When a Cr dopant on a Ti site (Cr_{Ti}) in anatase (TiO₂) (most stable configuration of each charge state) is calculated with DFT (r2SCAN) (remark: the supercell may bias an open shell's anisotropy; not checked against measurements), the gradient of formation energy against tensile biaxial strain, (001) plane, charge -1, p-type limit (E_F at VBM) is -81 meV/% and the strain coefficient of the formation energy for uniaxial stress along [100], tension positive, charge state q = -1, E_F = VBM is -33 meV/%.
We ran DFT (r2SCAN) on Br migration by the interstitial mechanism in HfZrO4 (space group Pc) (an ordered alloy, path: the lowest for long-range travel along one line, charge +1) (remark: not checked against measurements) and found that its migration energy ΔE_m is 1.13 eV.